When wurtzite InAs (space group P63mc) is calculated with PET-MAD-S 1.6 (machine-learned potential), the bulk modulus is 56 GPa. When InAs (F-43m) is measured, the bulk modulus is 58 GPa (300 K). We ran PBE+D3(BJ) on HfSSe (space group P21/m) and found that its volume is 23 Å3/atom. We ran DFT (PBE) on ordered Sc0.5In0.5N (space group P3m1, no. 156) and found that its theoretical energy band gap is 1.4 eV. When In2Al3N5 (space group R-3m) (+1.2% biaxial strain in the (0001) plane) is calculated with DFT (PBE), the harmonic mean of the directional hole effective masses is 0.795 m_e, the strain energy is 4.411 meV atom⁻¹ and the average in-plane stress (tensile positive) is 5.840 GPa. When RuCoMnNi (space group Pmmm, no. 47) is calculated with DFT (PBE), the calculated density is 9.668 g/cm3, the mean NN distance is 2.545 Å, the unit-cell parameter a is 3.592 Å, the unit-cell parameter b is 3.605 Å, the lattice parameter c is 3.629 Å and the average distance from the Mn site to its 12 nearest neighbors is 2.552 Å. We ran DFT (PBE) on ordered Al0.8In0.2N (space group R-3m, no. 166) and found that its conduction-band effective mass is 0.49 m_e. We ran PBEsol+D3(BJ) on ordered MgSn0.5Ge0.5O3 (space group R3, no. 146) and found that its theoretical energy band gap is 2.9 eV. We ran rSCAN on Y4AsO4Cl (space group P2/m, no. 10) (remark: doubtful: it includes the strain energy of another functional's geometry) and found that its ΔEf is -3.3 eV/atom. We ran MACE-MPA-0 (machine-learned potential) on MnNiSe2 (space group R3m, no. 160) (remark: doubtful: it includes the strain energy of another functional's geometry) and found that its ΔEf is -0.4 eV/atom. We ran DFT (PBE) on Sc2CN (space group P4/mmm) and found that its lowest zone-center optical phonon frequency (negative if imaginary) is 236.1 cm-1. We ran DFT-LDA on ordered Ge0.25Si0.75 (space group P3m1, no. 156) and found that its volume is 20 Å3/atom. When a 2D sheet of W2MoS6 (uniaxially strained in-plane by +1.6%, normal to a shortest lattice vector) is calculated with DFT (PBE), the electron affinity χ is 4.0 eV. We ran DFT-LDA on TiTaSiGe (space group Pmn21, no. 31) (remark: doubtful: it includes the strain energy of another functional's geometry) and found that its ΔEf is -0.4 eV/atom. When Li2InCd (space group Fm-3m, no. 225) (under 2 GPa pressure) is calculated with DFT (PBEsol) (remark: doubtful), the average Fermi velocity is 12.60 10⁵ m/s. When Ti4PtSi3 (space group Pm, no. 6) (-1.5% uniaxial strain parallel to [001]) is calculated with SevenNet-l3i5 (machine-learned potential), the strain energy is 0.838 meV atom⁻¹ and the uniaxial stress (tension positive) is -1.130 GPa. We ran rev-vdW-DF2 on Mn2BiBr (space group R3m, no. 160) and found that its net magnetization is 0.1 Bohr magnetons per atom. We ran PBE+D3(BJ) on TiAsCl (space group P3m1) and found that its ΔEf is -0.9 eV/atom. When LiBiO2 (space group P4mm, no. 99) is calculated with vdW-DF2, the ΔEf is -1.6 eV/atom. When ordered Mg0.25Zn0.75O (space group P3m1, no. 156) ((11-20)-plane biaxial strain: +1%) is calculated with DFT (PBEsol), the volume is 12 Å3/atom. We ran DFT-LDA on InGa3Te4 (space group P3m1) and found that its volume is 30 Å3/atom. We ran r2SCAN+D3(BJ) on RuO4 (space group C2/c, no. 15) (under 8 GPa pressure) and found that its harmonic mean of the directional hole effective masses is 1.431 m_e. We ran PBE+D3(BJ) on ordered WSe1.5Te0.5 (space group P-3m1, no. 164) and found that its ΔEf is -0.4 eV/atom. When BaCaTi2O6 (space group Pmm2) is calculated with DFT (PBE) (remark: doubtful: it includes the strain energy of another functional's geometry), the ΔEf is -3.1 eV/atom. When MgZn3Cl8 (space group Immm) is calculated with DFT (PBEsol), the ΔEf is -1.3 eV/atom.